Computed values

compound & space group & case & theory & remark & result \\
\hline
Ta7V6 & R-3m & - & PET-MAD-S 1.6 (machine-learned potential) & - & elastic tensor component C$_{44}$ 76.25 GPa; ν$_{H}$ 0.307; polycrystalline longitudinal sound velocity 4.553 km s⁻¹; polycrystalline shear wave velocity 2.403 km s⁻¹; Debye temperature from elastic constants 317.1 K \\
NiPt$_{2}$Co$_{3}$Si$_{3}$(11$\bar{2}$0) & P3m1 & 7.6 Å slab & SevenNet-0 (machine-learned potential) & - & surface energy per unit area 1.59 J m-2 \\
SnZrSe$_{4}$ & Cmc2$_{1}$ & - & DFT (LDA) & doubtful: it includes the strain energy of another functional's geometry & formation energy -0.82 eV per atom \\
CuPtCo & P4mm & - & EAM (force field) & - & lowest q = 0 optical phonon frequency ν$_{opt}$ (minus sign if imaginary) 62.62 cm⁻¹ \\
PdRb$_{2}$Cl$_{3}$I & Amm2 & - & DFT (LDA) & - & calculated largest energy gap near the Fermi level 2.124 eV; calculated E$_{LUMO}$ − E$_{HOMO}$ 0.890 eV \\
CoRuVSi$_{3}$ & R3m & copper incorporated on the ruthenium sublattice (Cu$_{\mathrm{Ru}}$), sublattice concentration 1/4 & DFT-PBEsol & - & ΔE$_{sub}$ 0.53 eV \\
BiPtBaO$_{6}$ & P312 & neutral hydrogen interstitial defect (H$_{\mathrm{i}}$), 27-atom supercell & DFT-PBEsol & - & N(E) within ~0.4 eV of E$_{F}$ 0.541 states/eV per atom \\
MoTiC(1 1 0) & I4$_{1}$md & 7.5 Å slab & DFT-HSE06 & - & calculated bandgap energy 0.00 eV \\
TlCO2H & - & slab model of the (001) surface, approx. thickness 9 Å, Se instead of the outermost O & MS0 & - & EA 3.53 eV \\
TlCl$_{2}$Br & Cm & - & vdW-DF-cx & doubtful & reciprocal of the direction-averaged inverse hole effective mass 3.247 m_e \\
Pt$_{5}$YMg$_{4}$(1 1 0) & P4/mmm & 9.4 Å slab & DFT-r2SCAN & - & N(E) within ~0.2 eV of E$_{F}$ 0.237 states/eV per atom \\
BaBOF$_{3}$ & P2$_{1}$/c & silicon incorporated on the boron sublattice (Si$_{\mathrm{B}}$), sublattice concentration 1/8 & r²SCAN+rVV10 & doubtful: the cell isn't fully relaxed & net μ$_{spin}$ per cell 1 μ_B; max. atomic spin moment m$_{s}$ 0.121 μ_B \\
pyrite-type palladium dinitride & - & - & GAM & - & volume 13.5 Å^3/atom \\
indium gallium zinc oxide (InGaZnO$_{4}$) & R3m & iron incorporated on the zinc sublattice (Fe$_{\mathrm{Zn}}$), sublattice concentration 1/4 & DFT-PBEsol & - & ΔE$_{sub}$ 1.36 eV \\
TlLiSe$_{2}$ & I$\bar{4}$2d & indium incorporated on the thallium sublattice (In$_{\mathrm{Tl}}$), sublattice concentration 1/8 & evGW0@r²SCAN & - & calculated largest energy gap near the Fermi level 1.725 eV; calculated E$_{LUMO}$ − E$_{HOMO}$ 1.725 eV \\
NaCd2InS4 & I-42m & - & DFT-r2SCAN & - & calculated smallest direct gap 1.962 eV \\
GaYSr & P4/nmm & neutral yttrium-on-strontium antisite (Y$_{\mathrm{Sr}}$), 24-atom supercell & DFT-r2SCAN & - & largest displacement of a host atom 0.253 Å \\
Zr2S3Te & C2/m & As substituting for S (site 2 of 3), 1 in 18 & r²SCAN+D3(BJ) & - & ΔE$_{sub}$ 2.36 eV \\
tungsten hemiboride (W$_{2}$B) & I4/mcm & iron incorporated on the tungsten sublattice (Fe$_{\mathrm{W}}$), 25% Fe doping & DFT-r2SCAN & - & lattice parameter along the a axis 5.487 Å; c-axis lattice parameter 4.624 Å; ⟨d$_{NN}$⟩ (dopant site, 15-fold coordination) 2.709 Å; atomic volume change ΔΩ/Ω$_{0}$ -5.400 % \\
C49 titanium disilicide & Cmcm & cadmium incorporated on the silicon sublattice (Cd$_{\mathrm{Si}}$) (12-fold site), sublattice concentration 1/20 & DFT (LDA) & - & N(E) within ~0.4 eV of E$_{F}$ 0.306 states/eV per atom \\
Nb3WMo2 & Cmmm & (100) surface, 6.8 Å film & r²SCAN+SOC & doubtful: the cells may differ in a second way, such as a distortion that only some of them made, so their differences needn't come from the stated change & E$_{vac}$ − E$_{F}$ 4.66 eV \\
In$_{2}$Pd$_{7}$Ba$_{3}$ & C2/m & thallium incorporated on the indium sublattice (Tl$_{\mathrm{In}}$), sublattice concentration 1/6 & DFT-r2SCAN & - & N(E) within ~0.4 eV of E$_{F}$ 0.411 states/eV per atom \\
Nb$_{2}$YB$_{6}$ & - & thin (10$\bar{1}$0)-oriented layer, ~14 Å slab cut parallel to {11-20} of the hexagonal parent structure, with Cr occupying the outermost Nb sites & DFT-PBEsol & - & E$_{vac}$ − E$_{F}$ 5.73 eV \\
CoSnMgF$_{6}$(11$\bar{2}$0) & P312 & 5.3 Å slab & DFT-HSE06 & - & mean nearest-neighbour distance 1.968 Å; film thickness (nucleus to nucleus) 4.630 Å; shortest nearest-neighbor distance 1.904 Å \\
USb$_{2}$O$_{6}$ & C2/m & two-dimensional structure, 1 ML & HISS & - & calculated smallest direct gap 4.571 eV \\
W$_{2}$Nb$_{5}$Ta(1 0 0) & I4/mmm & 9.1 Å slab & HISS & doubtful: it includes the strain energy of another functional's geometry & surface energy per unit area 2.72 J m-2 \\
TaNiGe & Pnma & (010) surface, 7.5 Å film & DFT-PBEsol & - & N(E) within ~0.2 eV of E$_{F}$ 0.814 states/eV per atom \\
Nb5Ru3 & P4/mmm & neutral Ru vacancy (site 2 of 2), 32-atom cell & DFT-r2SCAN & - & N(E) within ~0.4 eV of E$_{F}$ 0.950 states/eV per atom \\
CoRh$_{4}$(0 0 1) & C2/m & 11.2 Å slab & EV93 & doubtful & E$_{vac}$ − E$_{F}$ 4.27 eV \\
NaGeP & P6$_{3}$mc & - & DFT-HSE06 & - & formation energy -0.32 eV per atom \\
Ru$_{3}$NbTaTi & P4mm & neutral tantalum-on-titanium antisite (Ta$_{\mathrm{Ti}}$), 24-atom supercell & DFT-PBEsol & - & N(E) within ~0.4 eV of E$_{F}$ 0.780 states/eV per atom \\
Al$_{2}$CuAgSe$_{4}$(1 0 0) & I$\bar{4}$2m & 5.6 Å slab & HISS+SOC & - & calculated bandgap energy 1.88 eV \\